Computed values

According to HSE06, nickel substituting for silicon in orthorhombic Si2N2O [Cmc2_1] (M_tot = 3 μ_B at q = -1, M_tot = 2 μ_B at q = -2) (remark: such values missed their lab check) has an emission FWHM at 0 K for electron capture in charge state -1 of 0.56 eV and a FWHM at 0 K of the luminescence from hole capture by a centre of charge -2 of 0.56 eV.

According to r2SCAN, an O atom (neighbours Zn at 1.92 Å (which has 3 O), In at 2.06 Å (6 O), In at 2.09 Å (4 O); 2.63 Å from the defect) at an O vacancy (charge +2; the missing O was bonded to 3 In; nearest metals In at 2.4 Å, In at 2.5 Å, Zn at 2.8 Å, In at 3.2 Å and In at 3.4 Å) in amorphous In-Zn oxide (In:Zn = 2:1) (remark: not checked against measurements; a learned potential made the glass; without the cell's charged background, about 0.2 eV higher per unit of positive charge; with the core hole its sign may differ) has an initial-state O 1s core-level shift (CLS) from the mean O binding energy in the defect-free film of 0.39 eV and an initial-state contribution to the O 1s binding energy shift, referenced to the same atom with no defect present of 0.43 eV.

At the optB88-vdW//rev-vdW-DF2 level, the bond scission of adsorbed NHN that gives NH* and N* on rhodium (100) (remark: not checked against measurements) shows a reaction energy at infinite separation of the adsorbed species of -0.91 eV.

At the r2SCAN+rVV10 level, wurtzite ZnO with Li on 4.17% of the cation sites and Y on 4.17% of the cation sites (stress-free, one quasi-random Zn44Li2Y2O48 cell) shows a mean bond length of zinc atoms of 1.967 Å, a mean bond length of lithium atoms of 1.977 Å and a mean bond length of yttrium atoms of 2.135 Å.